At the PBEsol level, a (100) film of Rh6CoPt2 (about 11 Å thick (on the ordered crystal's own axes), with Cu for the outermost Rh) shows a WF of 4.8 eV.
According to r2SCAN, the (100) surface of CdZn2STe2 (I-4m2) (8.4 Å film) has an electron affinity χ of 3.8 eV.